formula, symmetry, system, functional, remark, result
isolated neutral Mn–Y diatomic system, -, "lowest-energy state found, zero impact parameter, as a function of c.m. collision energy", scalar-relativistic MP2, "not checked against measurements; less sure, as one determinant describes the pair poorly", distance of closest approach at 300 eV 0.799 Å
Ir, Fm-3m, "coherent twin boundary on (111), under 3% compressive strain along the plane's normal, counting the work against that constant stress", r2SCAN, rough, dilatation normal to the fault plane -0.01 Å
ZrN, Fm-3m, "Zn in solid solution, chemical-potential range limited by precipitation of the pure elements or by vacancies forming spontaneously, without other compounds as competing phases", RPBE on r2SCAN geometries, the same calculation in r2SCAN missed its lab check, "activation energy for N-vacancy-mediated diffusion at equilibrium under Zr-rich conditions, referenced to the most stable site 2.81 eV; equilibrium E_a for N-vacancy-assisted diffusion from the ground-state site, N-rich 8.72 eV"
a-HfO2 with a surface OH coverage of 6.7 per nm², -, "reaction O-H* + HfI4 → O-HfI3* + HI at a full inhibitor layer of (dimethylamino)trimethylsilane (bound by SiMe3(NMe2) + H* → SiC3H9* + C2H7N; 2.5 per nm²), less one molecule per cell,, 1.19 nm² surface unit cell", r2SCAN+rVV10, not checked against measurements; one patch of a glass that a learned potential made, "ΔE, separated reactants → adsorbed products -1.98 eV; overall energy change of reaction from isolated reactants to isolated products -1.48 eV"
dissociative attachment process e + CoF(OH) → F⁻ + Co(OH) in the gas phase, -, -, r2SCAN-D4//ωB97X-D3(BJ), not checked against measurements, thermochemical reaction threshold ΔE(0 K) 2.13 eV
bare (110) face of NiAl, -, "surface Ni atom (bonded to H, 6 Al and 4 Ni, and to Si of the adsorbate; level with the adsorbate-free surface's top heavy atom; one of 2 alike) beside intact adsorbed SiH3(NEt2), surface coverage 1.08 nm⁻²", r2SCAN ΔSCF on r2SCAN+rVV10 geometries, "its lab check passed, but had no case like this", "binding energy of the Ni 2p3/2 photoemission line (zero at the Fermi level, calibrated using one measured line) 853.41 eV; nickel 2p3/2 core-electron binding energy shift (ΔCEBE) from the same level in the substrate 0.54 eV; Ni 2p3/2 CLS in the initial-state approximation, relative to the substrate peak 0.55 eV; Ni 2p3/2 core-level shift from the substrate line (final-state part only) -0.01 eV"
LaF3 (0001), -, "ligand transfer F* + SiHCl(CH3)2 → Cl* + SiHF(CH3)2, which hands Cl to a top La atom (originally bonded to 9 F), surface unit cell of 1.33 nm²", RPBE//r2SCAN+rVV10, r2SCAN+rVV10 missed its lab check on barriers; includes a rearrangement after desorption, "overall energy barrier, desorption included (largest energy rise from any state to any later state) 1.16 eV"
gaseous Si(OH)2(OMe)2, -, name: dihydroxydimethoxysilane, ωB97M-V//ωB97X-D3(BJ), -, O 2p contribution to the hole orbital after ionisation without geometry relaxation 76 %; H 1s contribution to the hole orbital after ionisation without geometry relaxation 14 %; C 2p contribution to the hole orbital after ionisation without geometry relaxation 8 %; hole-orbital RMS radius (vertical ionisation) 2.0 Å
"SrHfO3 (perovskite, 8 f.u.) with La-for-Sr substitution (×2) and Sr vacancy (×1)", -, "most favorable arrangement found, cell and ions relaxed, space group Pm, pseudo-cubic axes with a ≤ b ≤ c, monodomain fixed-strain response at 0 K", LDA, the same calculation in r2SCAN+rVV10 missed its lab check, mean static relative permittivity 27.4; static dielectric constant along a 30.3; static dielectric constant along b 28.1; static permittivity ε_c 23.8
"aqueous conversion of [ZnF3(H2O)2]⁻ (trigonal bipyramidal, singlet) to [ZnF3(H2O)]⁻ (tetrahedral, singlet)", -, reaction balanced with liquid water, ωB97M-V/SMD//B3LYP-D4 with 12 explicit outer waters and a learned potential's vibrations, not checked against measurements; unsure by about 10 kJ/mol, "standard Gibbs energy change (ΔG°, 25 °C) 21.0 kJ/mol"
gaseous SnF4(C2H4)⁺, -, "doublet, in loosely held pieces, cation of: (ethylene)tetrafluorotin", ωB97X-D3(BJ), -, zero-point vibrational energy 1.630 eV
a-Al2O3 with a surface OH coverage of 7.2 per nm², -, "reaction [C4H9O3P]H* + Mo(NtBu)2(NMe2)2 → [C4H9O3P]Mo(NtBu)2(NMe2)* + HNMe2 (Mo(NtBu)2(NMe2)2 = bis(tert-butylimido)bis(dimethylamido)molybdenum) at a full inhibitor layer of butylphosphonic acid (bound by BuPO3H2 + OH* → PC4H10O3* + H2O; 5.4 per nm²), 1.11 nm² surface unit cell, gas-phase pressure of 10 Pa", transition-state theory on r2SCAN+rVV10, not checked against measurements; a chelated product may be lower; crowded by its periodic images; one patch of a glass that a learned potential made; the reference layer relaxed to a lower form; the slab has a lower form; with estimated vibrations, "log10(r_net / s⁻¹) per site at 150 °C, competing reactions neglected -8.2; log10(r_net / s⁻¹) per site at 250 °C, competing reactions neglected -7.3; log10(r_net / s⁻¹) per site at 350 °C, competing reactions neglected -6.6"
H/Si(110) (1 H on each first-layer Si), -, "reaction Si-H* + SiH3Cl → Si-SiH3* + HCl, 1.25 nm² surface unit cell", ωB97M-V//r2SCAN+rVV10, not checked against measurements, "ΔE, separated reactants → adsorbed products 0.57 eV; overall energy change of reaction from isolated reactants to isolated products 0.73 eV; product desorption energy 0.16 eV"
3C-SiC, F-43m, "Gd-on-Si substitution, in the q = -1 charge state", r2SCAN, -, Gd displacement from the ideal lattice site 0.00 Å
reaction Ru(CH2CHCH2)2(cod)(g) + 39/2 O2(g) → Ru(s) + 14 CO2(g) + 11 H2O(g), -, "cod: 1,5-cyclooctadiene", ωB97M(2) with measured sublimation enthalpies, the same calculation in ωB97M-V missed its lab check, reaction enthalpy at 298 K -84.87 eV
bare Mo(110), -, "MoO2Cl2 adsorbed on a full inhibitor layer of chlorotrimethylsilane (bound by SiMe3Cl → SiC3H9* + Cl*; 2.0 per nm²), 1.54 nm² cell", r2SCAN+rVV10, "not checked against measurements; the inhibitors move aside, over an unknown barrier", molecular ΔE_ads (negative for binding) -4.15 eV
Ga-doped tetragonal (P42/nmc) Hf0.5Zr0.5O2 with Ga on 6.25% of cation sites and compensating vacancies on 1.56% of O sites, -, "lattice-matched to the polar phase's (111) plane under +3% biaxial strain, own minimum-energy orientation, cation disorder from a single Hf15Zr15Ga2O63 SQS", LDA, "the same calculation in r2SCAN+rVV10 missed its lab check; the tetragonal cell is distorted, and is tetragonal only on average", "average low-frequency dielectric constant at constant strain 40.6; static permittivity normal to the film at fixed strain, with its fourfold axis at about 55° to the film's normal 30.5; smallest eigenvalue of the static ε_r tensor at zero strain change 19.2; intermediate principal value of the clamped static dielectric tensor 35.1; maximum principal value of the clamped static dielectric tensor (constant strain) 67.6"
a-SiO2 with a surface OH coverage of 4.1 per nm², -, "B2H6 adsorbed, 1.45 nm² surface unit cell, gas-phase pressure of 10 Pa", transition-state theory on r2SCAN+rVV10, not checked against measurements; one patch of a glass that a learned potential made; the slab has a lower form, "log10 θ_mol,eq (fractional, non-reactive) at 250 °C -7.3"
Ga atom inserted into amorphous AlN, -, mean of per-cell minimum-energy sites, PBEsol on r2SCAN geometries, not checked against measurements; a learned potential made the glass; charge or spin leaves the guest in some cells, donor level (0/1+) above E_v 1.99 eV
isolated neutral Ni–Nb diatomic system, -, "lowest-energy electronic solution found, vs. two non-interacting atoms", scalar-relativistic MP2, not checked against measurements, interaction energy ΔE_int at 0.3 Å 7469.2 eV; interaction energy ΔE_int at 0.35 Å 4997.3 eV; interaction energy ΔE_int at 0.4 Å 3481.9 eV; interaction energy ΔE_int at 0.45 Å 2480.2 eV; interaction energy ΔE_int at 0.5 Å 1811.3 eV; interaction energy ΔE_int at 0.6 Å 1006.3 eV
Sn-substituted Pbcn HfO2 (3.12% of cation sites) containing uncompensated O-site vacancies on 1.56% of O sites, -, "σ = 0, single SQS configuration, Hf31SnO63", r2SCAN, not checked against measurements, total energy relative to the ferroelectric orthorhombic phase (Pca21) 22.7 meV per formula unit
ordered In0.125Al0.875N, Cm, "Gd-on-In substitution, ordered phase of the alloy", r2SCAN, -, "closest gadolinium–nitrogen distance, charge state +1 2.15 Å; off-center displacement of Gd (charge state +1) 0.16 Å; closest gadolinium–nitrogen distance, charge state 0 2.16 Å; off-center displacement of Gd (charge state 0) 0.03 Å"
"Hf0.5Zr0.5O2 (polar orthorhombic, Pca2_1) co-doped with Al on 6.25% and Y on 6.25% of cation sites, with charge-compensating vacancies on 3.12% of the O sublattice", -, "zero external stress, single Hf14Zr14Al2Y2O62 SQS cell, concerted ferroelectric switching via tetragonal geometry", HSE06 on r2SCAN+rVV10 geometries, not checked against measurements; the tetragonal structure is distorted; the reversed state isn't stable, activation energy to reach the tetragonal phase 6.5 meV per formula unit
the gas-phase ligand exchange HfCl4 + SiH2Cl2 → HfHCl3 + SiHCl3, -, -, ωB97M-V//ωB97X-D3(BJ), -, κ_Eck at 100 °C for the highest-lying TS 1; κ_Eck at 200 °C for the highest-lying TS 1; κ_Eck at 300 °C for the highest-lying TS 1; κ_Eck at 400 °C for the highest-lying TS 1